DFT results

Task: estimate the harmonic transition-state theory on r²SCAN+rVV10//rev-vdW-DF2 result for the reaction Ru(cymene)(tmm)* → Ru(tmm)* + cymene* on Ru(0001) precovered with 5.0 H per nm² (1.59 nm² cell, cymene: p-cymene, tmm: trimethylenemethane) (remark: the same calculation in rev-vdW-DF2 missed its lab check on clean surfaces' barriers; the search may have missed a lower arrangement of the layer; any barrier to entering the layer is left out; the saddle is mainly another motion than the bond's breaking; may be too fast, as any rise to the separated fragments isn't counted).
Answer: log10 of the reaction probability per collision from the gas (300 °C, if the layer doesn't block it) 0.0

Task: estimate the harmonic transition-state theory on RPBE//rev-vdW-DF2 result for the decomposition of *HCOOH to *HCO and *OH on CO-modified Ir(111) (CO coverage 7.8 nm⁻²) (1.03 nm² surface supercell) (remark: the layer rearranges into a higher form than its reference, and a lower one may exist; any barrier to entering the layer is left out).
Answer: log10 of the reaction probability per collision from the gas (300 °C, if the layer doesn't block it) -19.8

Task: estimate the harmonic transition-state theory on rev-vdW-DF2 result for the reaction Rh(MeCp)(chd)* → Rh(cyclo[CH2CHCHCHCHCH])(MeCp)* + H* on Rh(111) precovered with 1.3 (MeCp) per nm² (1.57 nm² cell, chd: 1,3-cyclohexadiene) (remark: this method missed its lab check on clean surfaces' barriers; any barrier to entering the layer is left out; may be too fast, as any rise to the separated fragments isn't counted).
Answer: log10 of the reaction probability per collision from the gas (300 °C, if the layer doesn't block it) -0.4

Q: What does harmonic transition-state theory on rev-vdW-DF2 give for N2H4* dissociation to NH2NH* + H* on CO/Mo(321) with 9.0 CO species/nm² (1.11 nm² surface supercell) (remark: this method missed its lab check on clean surfaces' barriers; the layer has a lower arrangement that the search missed; counts from the reactant's rearranged layer; the search may have missed a lower arrangement of the layer; any barrier to entering the layer is left out)?
A: The log10 of the reaction probability per collision from the gas (300 °C, if the layer doesn't block it) is 0.0.

Q: What does harmonic transition-state theory on rev-vdW-DF2 give for the reaction Co(tmeda)Cl2* → CoCl2* + tmeda* on Co/Si-terminated CoSi(100) precovered with 14.1 Si per nm² (1.56 nm² cell, tmeda: tetramethylethylenediamine) (remark: this method missed its lab check on clean surfaces' barriers; the surface itself rearranges; a lower path, on which other bonds change too, may exist; only an estimate, as no saddle converged; may be too fast, as any rise to the separated fragments isn't counted; further bonds break past the saddle)?
A: The log10 of the reaction probability per collision from the gas (300 °C) is 0.0.

Task: estimate the harmonic transition-state theory on optB88-vdW//rev-vdW-DF2 result for the reaction Ru(chd)(CO)3* → Ru(CO)3* + chd* on Al-terminated RuAl(100) precovered with 14.9 Al per nm² (1.61 nm² cell, chd: 1,3-cyclohexadiene) (remark: the same calculation in rev-vdW-DF2 missed its lab check on clean surfaces' barriers; the layer is metastable; DFT didn't follow the whole path; may be too fast, as any rise to the separated fragments isn't counted).
Answer: log10 of the reaction probability per collision from the gas (300 °C) -0.2